First-principles data

Formula & Case & Theory & Remark & Total spin magnetic moment of the cell [μB] & Largest atomic spin magnetic moment [μB] \\
\hline
defect chalcopyrite ZnIn2Se4 & Hf(In) defect (site 1 of 2), 10% Hf-doped, under -1% (001) epitaxial strain & PBE & doubtful: the moment doesn't fit the electron count, so bands are partly filled on this k-mesh & 0.748 & 0.134 \\